The reaction O-H* + MoOCl4 → O-MoOCl3* + HCl at a full inhibitor layer of bis(dimethylamino)dimethylsilane (bound by SiMe2(NMe2)2 + H* → SiC4H12N* + C2H7N; 2.1 per nm²), less one molecule per cell, on amorphous SiO2 with 4.1 OH per nm² (1.45 nm² cell, gas at 10 Pa) was studied in transition-state theory on r²SCAN+rVV10 (remark: not checked against measurements; one patch of a glass that a learned potential made; the adsorbed precursor is ionized, so this holds only at about one per cell; the reference layer relaxed to a lower form; the slab has a lower form; with estimated vibrations), where its Arrhenius activation energy at 400 °C, relative to the adsorbed state equals 0.80 eV, its log10 of the pre-exponential factor for the reaction from the adsorbed state in s⁻¹ at 400 °C equals 12.9 and its log10 of the forward rate constant from the adsorbed state (s⁻¹) at 400 °C equals 6.9.